Crystal  Symmetry  Functional  Remark  Total magnetic moment per atom [μB/atom]
W5N6  No. 193  r2SCAN+rVV10  -  0.00
SrCr2O7  P42/nmc  r²SCAN  -  0.00
Pd5Si  No. 12  PBEsol  -  0.00
Ta4Mo3Ir  No. 47  r²SCAN  -  0.00
U2CoAl4Ge2  No. 139  r²SCAN  -  0.00
LaMnO(AsO4)  P-1  r²SCAN  -  0.00
TiMo3  Immm  r²SCAN  -  0.00
RbNaSmNbO5  No. 129  r²SCAN  4f moments left out  0.00
ZrFe5Si3  No. 176  r²SCAN  the magnetic order is undecided  1.18
MgInGaO4  No. 91  HSE06  -  0.00
Ca4OF6  No. 137  r²SCAN  -  0.00
Ba2SiSe2S2  No. 11  r2SCAN+rVV10  -  0.00
Tm2Co3Si  No. 194  r²SCAN  4f moments left out  0.00
A15 V3As  -  PBEsol  -  0.00
Ba3GeCl2  Immm  r2SCANh  -  0.00
DySe2  No. 129  r2SCAN+rVV10  4f moments left out  0.00
SrSn3Sb4  No. 62  r2SCAN+rVV10  -  0.00
forsterite (Mg2SiO4)  -  r²SCAN  -  0.00
Li3NiSb4O12  No. 1  r²SCAN  the magnetic order is undecided  0.00
YPt2Zn9  No. 141  r²SCAN  -  0.00
BaSr2(PO4)2  No. 166  HSE06  -  0.00
PbSi7  P-43m  r2SCAN+rVV10  -  0.00
La2SbN  No. 129  r²SCAN  -  0.00
TaMoTe4  No. 31  r2SCAN+rVV10  -  0.00